Ca3Zn9In2Ga [Fmm2]
functional: DFT (PBEsol)
remark: doubtful: the cell and its end members may not have kept one structure
ΔH_mix relative to CaZn3Ga (I4mm) and CaZn3In (I4mm): 1.196 meV per atom